Simulation summary

According to r²SCAN+D4, a (001) slab of bcc indium (film 9.3 angstroms in thickness) (remark: doubtful: the k-mesh, or the interpolation on it, may be too coarse) has an average DOS within approximately ±0.2 eV of the Fermi level of 0.406 states/eV per atom. According to GGA-PBE, Ni5Al3 (Cmmm) (under -2% of biaxial strain in the (001) plane ({110} on the underlying tetragonal axes)) has an average DOS within approximately ±0.4 eV of the Fermi level of 0.459 states/eV per atom.